DFT results

compound	space group	system	functional	remark	result
MgIr$_2$Al$_2$ intermetallic	Pmmn	-	MS1	doubtful: it includes the strain energy of another functional's geometry	E$_{form}$ -0.6 eV atom⁻¹
beryllium cadmium mercury telluride BeCdHgTe$_3$	Cm	-	DFT (PBEsol)	without LO-TO splitting	highest phonon wavenumber at q = 0 (without LO–TO splitting) 446 cm-1
titanium ruthenium germanide TiRu$_6$Ge$_6$	P6/mmm	-	r2SCAN meta-GGA	-	magnetization M 0.3 Bohr magnetons per atom
niobium silicide Nb$_{10}$Si$_7$	P$\bar{3}$1m	-	r2SCAN meta-GGA	-	calculated density 6.882 g/cm3; mean nearest-neighbor separation 2.575 Å; a-axis lattice constant 7.684 Å; c-axis length 5.312 Å; mean first-shell distance ⟨R⟩ for the Si site 2.809 Å
barium strontium cadmium telluride BaSr$_2$CdTe$_4$	P2/m	-	HSE06 hybrid DFT	doubtful: it includes the strain energy of another functional's geometry	E$_{form}$ -1.5 eV atom⁻¹
A15 Ti$_3$Pt	-	-	r2SCAN meta-GGA	-	density of states N(E) averaged over approximately E$_F$ ± 0.2 eV 1.196 states/eV per atom; modulus of rigidity (Hill average) 57.81 GPa; VRH-averaged elastic modulus E 155.8 GPa; stiffness matrix element C11 262.2 GPa; stiffness matrix element C12 123.4 GPa; stiffness matrix element C44 51.17 GPa
LaYSbBi	R3m	uniaxially strained by -1% along [11$\bar{2}$0]	WC	-	calculated VBM–CBM gap 0.0 eV
Fe$_2$Pt$_5$Zn intermetallic	I4/mmm	magnetic moments reversed on every other (110) plane	DFT (PBEsol)	-	magnetization M 0.0 Bohr magnetons per atom